Calculated properties

With r2SCAN, we obtain for a Zn atom (bonded to 4 O; 3.80 Å from the defect) at interstitial H (charge -1; as H on metal; nearest metals Zn at 1.7 Å, In at 1.9 Å, In at 2.6 Å, Zn at 2.7 Å and In at 3.0 Å) in a-InGaZnO (In:Ga:Zn = 2:1:1) (remark: such values missed their lab check; a learned potential made the glass; usually not the lowest form at this charge) a ⁶⁷Zn quadrupole coupling C_Q (eQV_zz/h) of 16.5 MHz and an EFG asymmetry parameter η of 0.89.

With LAK on r2SCAN geometries, we obtain for an In atom (neighbours O at 2.08, 2.11, 2.12, 2.22 and 2.24 Å; nearest metal In at 3.27 Å; 4.89 Å from the defect) at an O vacancy (charge +1; the missing O was bonded to 3 In and 1 Zn; nearest metals In at 1.7 Å, Zn at 2.4 Å, In at 2.7 Å, In at 2.9 Å and In at 2.9 Å) in amorphous In-Zn oxide (In:Zn = 5:1) (remark: not checked against measurements; a learned potential made the glass; it may ionize in a larger cell; the isotropic part lacks core polarization; this form is never the stable one in HSE06) an isotropic hyperfine constant A_iso of ¹¹⁵In of 186 MHz, a smallest-magnitude principal value of the ¹¹⁵In hyperfine tensor of 182 MHz, a middle eigenvalue of the In-115 hyperfine matrix (ordered by magnitude) of 183 MHz and a principal ¹¹⁵In hyperfine coupling constant of greatest magnitude of 193 MHz.

Calculations on wurtzite AlN with Sc on 25% of the cation sites, with the dopants filling adjacent basal planes in turn (stress-free, Al36Sc12N48 cell, lowest unconstrained path found for polarization reversal in 48 formula units) with r2SCAN+rVV10 (remark: not checked against measurements) yield a barrier height for polarization switching of 69.1 meV per formula unit.

With r2SCAN, we obtain for an O atom (bonded to 1 In, 1 Ga and 1 Zn at 1.83 to 2.21 Å) in a-InGaZnO4 (cooling rate 3 K/ps) (pristine, quenched model 7) (remark: such values missed their lab check; a learned potential made the glass) a ¹⁷O quadrupole coupling constant (C_Q) of 3.33 MHz and an EFG asymmetry parameter η of 0.46.

With LAK + Boltzmann transport with a constant mean free path, we obtain for orthorhombic InPdSr (space group No. 62) (structure optimized with r2SCAN, axes chosen so that c > a > b) (remark: not checked against measurements) a transverse orbital magnetoresistance Δρ/ρ at Bλ = 100 T nm (averaged over three axes) of 3.1 %, a transverse orbital magnetoresistance Δρ/ρ at Bλ = 1000 T nm (averaged over three axes) of 76 %, a longitudinal orbital magnetoresistance Δρ/ρ at Bℓ = 100 T nm, averaged over three axes of 1.5 % and a longitudinal orbital magnetoresistance Δρ/ρ at Bℓ = 1000 T nm, averaged over three axes of 26 %.

Calculations on one Au atom on an otherwise adsorbate-free monoclinic HfO2(-111) slab (unreacted on the surface) with r2SCAN+rVV10 (remark: this method missed its lab check) yield an adsorption energy relative to the isolated gas-phase atom (positive = exothermic) of 1.49 eV.

Calculations on a pair of neutral Rh and Cs atoms in vacuum (head-on approach along the lowest potential curve found, at the stated c.m. energy) with scalar-relativistic LDA (remark: not checked against measurements) yield a distance of closest approach r0 at E = 1 eV of 1.831 Å, a distance of closest approach r0 at E = 3 eV of 1.767 Å, a distance of closest approach r0 at E = 10 eV of 1.635 Å, a distance of closest approach r0 at E = 30 eV of 1.451 Å, a distance of closest approach r0 at E = 100 eV of 1.208 Å and a distance of closest approach r0 at E = 300 eV of 0.975 Å.

With scalar-relativistic Hartree-Fock, we obtain for a pair of neutral Li and Te atoms in vacuum (zero of energy at infinitely separated atoms, lowest electronic state obtained) (remark: not checked against measurements) a V(r = 0.35 Å) of 915.4 eV, a V(r = 0.4 Å) of 658.2 eV, a V(r = 0.45 Å) of 490.8 eV, a V(r = 0.5 Å) of 376.1 eV, a V(r = 0.6 Å) of 228.5 eV and a V(r = 0.7 Å) of 140.1 eV.

With RPBE, we obtain for N at the Σ3 symmetric tilt boundary with (112) boundary plane and [1-10] tilt axis in fcc Cu (one segregated atom for every 0.63 nm² of boundary) (remark: only its sign in r2SCAN was checked against measurements) a Rice-Wang ΔW_sep per solute, most favorable free-surface site on either side of the fracture (< 0 embrittling) of -0.75 eV.

Calculations on rock salt AlN with Zn on 12.5% of the cation sites and Si on 12.5% of the cation sites (stress-free, one quasi-random Al36Zn6Si6N48 cell) with PBEsol (remark: the same calculation in HSE06 missed its lab check) yield a computed E_gap (counting any defect levels) of 2.7 eV.

Calculations on an O atom (bonded to 3 In and 1 Zn; 2.61 Å from the defect) at an O vacancy holding one H (charge +1; as H on metal; the missing O was bonded to 2 In and 2 Zn; nearest metals Zn at 2.0 Å, In at 2.3 Å, Zn at 2.4 Å, In at 2.5 Å and Zn at 2.9 Å) in a-InGaZnO (In:Ga:Zn = 5:1:6) with r2SCAN (remark: not checked against measurements; a learned potential made the glass; without the cell's charged background, about 0.2 eV higher per unit of positive charge; with the core hole its sign may differ) yield an O 1s binding energy shift in the initial-state approximation, relative to the O mean in the pristine film of 0.13 eV and an initial-state O 1s core-level binding energy shift relative to the same atom in the defect-free structure of 0.12 eV.

Calculations on hexagonal Pt5La (space group No. 191) (r²SCAN geometry) with HSE06 + Boltzmann transport with a constant relaxation time (remark: the same calculation in r2SCAN missed its lab check on Hall coefficients for a constant mean free path; so anisotropic that a polycrystal's value can lie far from the mean) yield an ordinary Hall effect (OHE) coefficient in a weak a-axis magnetic field at 295 K (negative for electrons) of 0.146 ×10⁻¹⁰ m³/C, a low-field ordinary RH (295 K, H ∥ c) of 3.22 ×10⁻¹⁰ m³/C and an orientationally averaged weak-field ordinary Hall coefficient at 295 K of 1.17 ×10⁻¹⁰ m³/C.

With r2SCAN+rVV10, we obtain for a top Sn atom (originally bonded to 6 F) carrying 1 NMe2 (the surface has 1 F fewer) on SnF4(001) (1.65 nm² cell) a Bader charge q of the tin atom of 2.61 e, a Σq_Bader over the ligands of -0.28 e, a displacement of the Sn atom toward the vacuum of 0.13 Å, a minimum Sn-surface bond length of 2.07 Å and a number of bonds still linking the Sn atom to the surface of 4.

Calculations on an In atom (with a share of the trapped electrons; neighbours O at 2.08, 2.15, 2.24 and 2.64 Å; nearest metal Ga at 2.57 Å; 3.81 Å from the defect) at interstitial H (charge -1; as a hydroxyl; nearest metals Zn at 2.4 Å, Zn at 2.5 Å, Zn at 2.8 Å, In at 2.9 Å and Ga at 2.9 Å) in a-InGaZnO (In:Ga:Zn = 1:3:2) with LAK ΔSCF on r2SCAN geometries (remark: not checked against measurements; a learned potential made the glass; metals trap two of the electrons, and in HSE06 such forms are almost never as stable as charge +1; without the cell's charged background, about 0.2 eV higher per unit of positive charge) yield a core-electron binding energy shift ΔCEBE of In 3d from the In mean in the defect-free film of -0.26 eV.

With r2SCAN + spin-orbit coupling + Boltzmann transport with a constant mean free path, we obtain for KAu4Sn2 (space group I-4c2) (r2SCAN structure) (remark: the same calculation in r2SCAN missed its lab check) an ordinary Hall effect (OHE) coefficient in a weak a-axis magnetic field at 295 K (negative for electrons) of -3.69 ×10⁻¹⁰ m³/C, a low-field ordinary RH (295 K, H ∥ c) of 9.38 ×10⁻¹⁰ m³/C and an orientationally averaged weak-field ordinary Hall coefficient at 295 K of 0.668 ×10⁻¹⁰ m³/C.

With transition-state theory on rev-vdW-DF2//r2SCAN+rVV10, we obtain for (dimethylamino)trimethylsilane adsorbed on bare TiSi2(001) in the C54 phase (lateral cell area: 1.57 nm²) (remark: not checked against measurements; includes a rearrangement of the surface; the slab has a lower form) a molecular desorption activation energy from the local Arrhenius slope at 250 °C of 0.91 eV, a log10 of the molecular desorption rate constant in s⁻¹ at 150 °C of 8.4, a log10 of the molecular desorption rate constant in s⁻¹ at 250 °C of 10.5, a log10 of the molecular desorption rate constant in s⁻¹ at 350 °C of 11.9 and a log10 of the molecular desorption rate constant in s⁻¹ at 450 °C of 12.8.